## BeAg2TiS4 (space group I-42m)
r²SCAN results
a-axis length: 5.267 Å
cell length c: 11.66 Å
ρ: 4.115 g/cm^3
mean nearest-neighbour (NN) spacing: 2.258 Å

## HfTi2 (space group P-62m)
GAM results
DOS near E_F (about ±0.2 eV): 0.983 states/eV per atom

## CuNiCrS4 (space group I222)
r²SCAN results
remark: doubtful: it includes the strain energy of another functional's geometry
mixing enthalpy with respect to I-42m Cu2CrS4 and I-42m Ni2CrS4: 7.208 meV per atom

## ScWO4 (space group Cmmm)
r²SCAN results
remark: without LO-TO splitting
highest phonon wavenumber at q = 0 (without LO–TO splitting): 838 cm^-1

## WTi3 (space group Cmmm)
r²SCAN results
lowest optical phonon frequency at Γ (imaginary shown as negative): -118.3 cm^-1

## AcLuTe3 (space group Cmcm)
GGA-PBEsol results
G_H: 25.20 GPa
modulus of elasticity (Hill average): 64.96 GPa
isotropic Poisson ratio (VRH): 0.289
polycrystalline longitudinal sound velocity: 3.276 km/s
speed of sound (shear waves, polycrystal): 1.784 km/s
Debye temperature Θ_D from the average sound velocity: 184.9 K

## BaPdRhGe2 (space group I-4m2), on the lattice of BaCoRhGe2
r²SCAN results
ρ_0 × λ (∥ c): 19.13 10⁻¹⁶ Ω m²

## Co3Ga2B2 (space group Cmmm)
r²SCAN results
mean atomic volume: 10 Å3/atom

## TbRu2B2 (space group I4/mmm), -0.5% uniaxial strain along [110]
GGA-PBEsol results
lowest optical phonon frequency at Γ (imaginary shown as negative): 101.0 cm^-1

## Ga2AlN3 (space group P31m)
r²SCAN+D3(BJ) results
remark: doubtful: it includes the strain energy of another functional's geometry
heat of formation: -1.1 eV per atom

## La2NbAsO8 (space group I-4m2)
r²SCAN results
remark: doubtful
directionally averaged hole effective mass (harmonic mean): 1.925 m0

## Al3As2N (space group Cmc21)
GGA-PBEsol results
static k value: 13